DFT results

At the r2SCAN meta-GGA level, BaAu2Zn2In [P-3m1] shows a Zn NQCC (absolute value) of 17.3 MHz, a highest ν$_{NQR}$(Zn) of 5.19 MHz, a main component V$_{zz}$ of the EFG tensor at In of 4.28 ×10²¹ V/m², a (V$_{xx}$ − V$_{yy}$)/V$_{zz}$ at the In site of 0.00, an In NQCC (absolute value) of 80.0 MHz and a highest ν$_{NQR}$(In) of 13.3 MHz.
At the r2SCAN meta-GGA level, La$_{3}$Mg$_{2}$Pd$_{2}$Si$_{4}$ [#71] shows a Pd NQCC (absolute value) of 243 MHz and a highest ν$_{NQR}$(Pd) of 73.0 MHz.
According to r²SCAN+U, Ca$_{2}$ZrMoO$_{6}$ [#14] has a Zr NQCC (absolute value) of 24.1 MHz, a highest ν$_{NQR}$(Zr) of 6.89 MHz, a main component V$_{zz}$ of the EFG tensor at Mo of -12.7 ×10²¹ V/m², a (V$_{xx}$ − V$_{yy}$)/V$_{zz}$ at the Mo site of 0.18, a Mo NQCC (absolute value) of 6.77 MHz and a highest ν$_{NQR}$(Mo) of 2.02 MHz.
According to r2SCAN meta-GGA, ordered ScHf$_{0.5}$Zr$_{0.5}$ [#25] has a Zr NQCC (absolute value) of 14.7 MHz and a highest ν$_{NQR}$(Zr) of 4.10 MHz.
According to r²SCAN+rVV10, RbKAgI3 [P21/m] has a K NQCC (absolute value) of 0.603 MHz, a highest ν$_{NQR}$(K) of 0.304 MHz, a main component V$_{zz}$ of the EFG tensor at Ag of -1.36 ×10²¹ V/m² and a (V$_{xx}$ − V$_{yy}$)/V$_{zz}$ at the Ag site of 0.93.
At the r2SCAN meta-GGA level, LaRuGa$_{3}$ [#221] shows a Ru NQCC (absolute value) of 26.5 MHz and a highest ν$_{NQR}$(Ru) of 7.95 MHz.
According to r2SCAN meta-GGA, Ta$_{6}$CrGa$_{2}$ [#189] has a Ga NQCC (absolute value) of 31.1 MHz and a highest ν$_{NQR}$(Ga) of 15.5 MHz.
At the r2SCAN meta-GGA level, La2Pt4Zn3Ge [P-4m2] shows a Ge NQCC (absolute value) of 3.71 MHz and a highest ν$_{NQR}$(Ge) of 0.619 MHz.
At the r2SCAN meta-GGA level, TlAg$_{2}$GaF$_{6}$ [#148] shows a Ga NQCC (absolute value) of 0.532 MHz, a highest ν$_{NQR}$(Ga) of 0.266 MHz, a main component V$_{zz}$ of the EFG tensor at F of 8.29 ×10²¹ V/m² and a (V$_{xx}$ − V$_{yy}$)/V$_{zz}$ at the F site of 0.33.
At the r2SCAN meta-GGA level, MoNi$_{6}$Ga [#123] shows a Ga NQCC (absolute value) of 1.98 MHz and a highest ν$_{NQR}$(Ga) of 0.992 MHz.
At the r2SCAN meta-GGA level, ZrMnSi [Pnma] shows a Mn NQCC (absolute value) of 13.3 MHz, a highest ν$_{NQR}$(Mn) of 3.58 MHz, a main component V$_{zz}$ of the EFG tensor at Si of 1.35 ×10²¹ V/m² and a (V$_{xx}$ − V$_{yy}$)/V$_{zz}$ at the Si site of 0.42.
At the r2SCAN meta-GGA level, Sr8PdGe2 [C2/m] shows a Ge NQCC (absolute value) of 15.1 MHz and a highest ν$_{NQR}$(Ge) of 2.39 MHz.